First-principles data

Compound & Case & Theory & Remark & Result \\
\hline
clean (0001) surface of ruthenium & reaction Hthd → thd* + H* (by O-H scission; Hthd = 2,2,6,6-tetramethyl-3,5-heptanedione (enol)), 1.57 nm² supercell & RPBE//r2SCAN+rVV10 & r2SCAN+rVV10 missed its lab check on barriers & activation barrier (from the adsorbed state) 0.72 eV; transition-state energy (relative to the separated reactants) 1.89 eV \\
amorphous Si3N4 with 4.3 NH2 and 4.3 NH per nm² & reaction N-H* + SiHCl3 → N-SiHCl2* + HCl, 1.16 nm² cell & r2SCAN+rVV10 & this method missed its lab check on barriers; includes a surface proton's move; its edge-sharing tetrahedra may be unusually reactive; one patch of a glass that a learned potential made; the slab has a lower form & activation barrier (from the adsorbed state) 0.54 eV \\
hydroxylated α-cristobalite SiO$_{2}$(101) with 4.9 single silanols per nm² & reaction O-H* + SiMe3Cl + NH3 → O-SiMe3* + NH3·HCl (first ligand exchange), 1.63 nm² surface cell & ωB97M-V//r2SCAN+rVV10 with a CCSD(T) cluster correction & r2SCAN+rVV10 missed its lab check on barriers; a higher saddle may lie on the way; the saddle covers only a later part of the step & activation barrier (from the start of the path) 1.11 eV; transition-state energy (relative to the separated reactants) -0.37 eV; reverse barrier (from the adsorbed products) 1.22 eV \\
Si(100)-(2×1), with one H on each dimer atom & reaction Si-H* + PH2(tBu) → Si-PH(tBu)* + H2 (PH2(tBu) = (tert-butyl)phosphine), 1.18 nm² cell & rev-vdW-DF2//r2SCAN+rVV10 & r2SCAN+rVV10 missed its lab check on barriers & activation barrier (from the adsorbed state) 1.80 eV; transition-state energy (relative to the separated reactants) 1.47 eV \\